Within HSE06 hybrid DFT, tetragonal RuZr₂Mg₃ [P4/mmm] (remark: doubtful: it includes the strain energy of another functional's geometry) is found to have a ΔH_f of -0.20 eV atom⁻¹.
Within r2SCAN meta-GGA, orthorhombic SrPAs [Cmcm] (remark: doubtful: it includes the strain energy of another functional's geometry) is found to have a ΔH_f of -0.67 eV atom⁻¹.
tetragonal Sn₂Sc₂La₂N [I4/mmm] was studied in PET-MAD-S 1.6 (machine-learned potential), where its ΔH_f equals -1.27 eV atom⁻¹.
Within r2SCAN meta-GGA, trigonal NbTa₅CN₂ [P3m1] is found to have a ΔH_f of -0.86 eV atom⁻¹.
Within rVV10, trigonal Sn₃Ti₂S₇Se₃ [P3m1] is found to have a ΔH_f of -0.76 eV atom⁻¹.
rhombohedral LaKSTe [R3m] was studied in WC, where its ΔH_f equals -1.74 eV atom⁻¹.
triclinic BiMgSbF₁₂ [P1] was studied in PET-MAD-S 1.6+D3(BJ) (machine-learned potential), where its ΔH_f equals -2.57 eV atom⁻¹.
tetragonal Pt₂B [P4/mmm] was studied in r²SCAN+rVV10, where its ΔH_f equals -0.10 eV atom⁻¹.
Within revTPSS, rhombohedral Hg₂Pb₂Se₃Te [R3m] (remark: doubtful: it includes the strain energy of another functional's geometry) is found to have a ΔH_f of -0.16 eV atom⁻¹.
Y2VIr3 [R-3m] was studied in rVV10 (remark: doubtful: it includes the strain energy of another functional's geometry), where its ΔH_f equals -0.81 eV atom⁻¹.
Within r2SCAN meta-GGA, trigonal SnTi₂HfC₄ [P3m1] is found to have a ΔH_f of -0.16 eV atom⁻¹.
Sn3C [P-3m1] was studied in PET-OMAD-S (machine-learned potential), where its ΔH_f equals 0.53 eV atom⁻¹.
Within r²SCAN+D3(BJ), rhombohedral Zn₅CdMgO₇ [R3m] is found to have a ΔH_f of -1.72 eV atom⁻¹.
Within TM, orthorhombic Ca₃SeC₃ [Cmmm] is found to have a ΔH_f of -0.60 eV atom⁻¹.
rhombohedral Sc₂SiSe [R3̄m] was studied in RPA@r²SCAN (remark: doubtful: it includes the strain energy of another functional's geometry), where its ΔH_f equals -1.24 eV atom⁻¹.
Within PET-OMat-S (machine-learned potential), rhombohedral Lu₃N₂ [R3̄m] is found to have a ΔH_f of -1.48 eV atom⁻¹.
orthorhombic Nb₂Hf₂CN₃ [Cmmm] was studied in GAM, where its ΔH_f equals -0.57 eV atom⁻¹.
Within BEEF-vdW, cubic PtCo₃N [Pm3̄m] is found to have a ΔH_f of 0.03 eV atom⁻¹.
Within SevenNet-0+D3(BJ) (machine-learned potential), trigonal TiAs₂O₆Cl₂ [P3̄] is found to have a ΔH_f of -1.59 eV atom⁻¹.
cubic GeF₃ [Fm3̄m] was studied in PET-MAD-S 1.6 (machine-learned potential), where its ΔH_f equals -2.40 eV atom⁻¹.
Cs2Al2As2S [C2/m] was studied in r2SCAN meta-GGA, where its ΔH_f equals -0.97 eV atom⁻¹.
trigonal Ag₃RbSe₂ [P3̄m1] was studied in r2SCAN meta-GGA, where its ΔH_f equals -0.50 eV atom⁻¹.
Within SevenNet-0 (machine-learned potential), tetragonal AgLi₃I₄ [I4̄2m] is found to have a ΔH_f of -1.11 eV atom⁻¹.
Within DFT-LDA, cubic Ti₈CN [Fm3̄m] (remark: doubtful: it includes the strain energy of another functional's geometry) is found to have a ΔH_f of -0.59 eV atom⁻¹.